Task: estimate the HSE result for Ba4SbTe2Cl (I4/mmm).
Answer: heat of formation -1.93 eV atom⁻¹

Q: What does rVV10 give for ordered W0.75Mo0.25S2 (Pmm2)?
A: The heat of formation is -0.92 eV atom⁻¹.

Task: estimate the PET-OMAD-S (machine-learned potential) result for the Ru-Zr compound RuZr (R-3m).
Answer: bulk modulus B_0 184 GPa

Task: estimate the EAM (force field) result for the Ta-Al-W-Ti compound TaAl2W6Ti3 (Imm2) (remark: doubtful: it relaxed to a cell whose proportions differ from the given one's by over 8%).
Answer: isotropic shear modulus μ (Hill approximation) 80.58 GPa, E_VRH 213.6 GPa, highest zone-center phonon frequency of the computed cell 318.2 cm-1, alloy formation enthalpy from the Imm2 parent compounds TaW2Ti and AlW2Ti 9.489 meV per atom, Poisson's ratio (Hill) 0.325 and longitudinal sound velocity v_l (polycrystalline) 5.056 km/s

Q: What does LDA give for ordered MoS0.25Te1.75 (P3m1) (uniaxial strain ∥ [0001]: -3%, transverse dimensions constant)?
A: The energy difference ΔE with respect to the unstrained lattice is 5.028 meV per atom and the axial stress under uniaxial loading (tensile positive) is -2.340 GPa.

Task: estimate the GGA-PBEsol result for ZrMoSi (zirconium molybdenum silicide) (Fmmm).
Answer: wavenumber of the lowest-lying optical phonon at the Brillouin zone centre (negative if imaginary) 133.6 cm-1, electron-phonon interaction constant lambda 0.543 and conduction-electron mean free path at 300 K 3.172 nm

Task: estimate the optB88-vdW result for Pb4CdS5 (lead cadmium sulfide) (R-3m) (constrained to the Pb4CdSe5 lattice).
Answer: computed band-gap energy 0.76 eV

Q: What does rigid-ion Morse (force field) give for TiSiO4 (Cmmm) (remark: without LO-TO splitting)?
A: The highest-frequency Γ mode without LO–TO splitting is 953 cm-1.

Task: estimate the GGA-PBEsol result for ordered BaLaTe1.5S0.5 (Cm).
Answer: heat of formation -1.78 eV atom⁻¹

Task: estimate the MACE-MPA-0 (machine-learned potential) result for Sc2AsSe (R-3m).
Answer: mean atomic volume 20.7 A^3/atom

Q: What does MACE-MPA-0 (machine-learned potential) give for LaPd2Ga (R-3m)?
A: The bulk modulus B_0 is 77 GPa.

Task: estimate the SevenNet-l3i5 (machine-learned potential) result for bixbyite Ga2O3.
Answer: wavenumber of the lowest-lying optical phonon at the Brillouin zone centre (negative if imaginary) 132.0 cm-1

Q: What does r²SCAN give for Sr2IrRuFe2Si4 (C222) (remark: doubtful)?
A: The wavenumber of the lowest-lying optical phonon at the Brillouin zone centre (negative if imaginary) is 118.1 cm-1.

Task: estimate the HSE result for ScLa2Ga3 (P4/mmm).
Answer: mean atomic volume 24.0 A^3/atom

Q: What does HSE06+D3(BJ) give for Zr2SiPTe2 (P-4m2)?
A: The mean atomic volume is 20.6 A^3/atom.

Q: What does OFR2 give for Ag4SnSb (silver tin antimonide) (P4/mmm) (remark: doubtful)?
A: The DOS within ~0.2 eV of E_F is 0.338 states/eV per atom.

Q: What does LDA give for Ta2CrFe (Fm-3m) (+3% biaxial strain in the (001) plane)?
A: The mean atomic volume is 14.3 A^3/atom.

Task: estimate the r2SCANh result for ordered In0.2Al0.8Sb (Imm2) (+3% equibiaxial strain in (001)).
Answer: computed min. direct gap 1.542 eV

Task: estimate the LDA result for ordered ZnSe0.75Te0.25 (Pmm2) (remark: without LO-TO splitting).
Answer: highest-frequency Γ mode without LO–TO splitting 252 cm-1

Q: What does HSE give for NbNiSi (niobium nickel silicide) (P-62m) (remark: doubtful: it includes the strain energy of another functional's geometry)?
A: The heat of formation is -0.70 eV atom⁻¹.

Q: What does DD-RSH-CAM give for zinc-blende AlAs (F-43m) (+1.5% biaxial strain in the (001) plane)?
A: The computed min. direct gap is 2.609 eV.
In the lab, unstrained AlAs (F-43m) shows a smallest direct gap of 3.0 eV (300 K).

Task: estimate the GGA-PBEsol result for SrLuAuS3 (Cmcm).
Answer: bulk modulus B_0 63 GPa

Task: estimate the r²SCAN result for Ta2Ti2VN5 (tantalum titanium vanadium nitride) (P-6m2).
Answer: 300 K lattice-scattering resistivity in the basal plane 60.26 micro-ohm cm, phonon-induced electrical resistivity in the c direction at 300 K 440.0 micro-ohm cm, electron-phonon interaction constant lambda 1.026 and conduction-electron mean free path at 300 K 3.816 nm

Task: estimate the r2SCANh result for AlBP2 (R3m) (-1% uniaxial strain along [0001]).
Answer: computed min. direct gap 2.426 eV, energy difference ΔE with respect to the unstrained lattice 1.402 meV per atom and axial stress under uniaxial loading (tensile positive) -2.834 GPa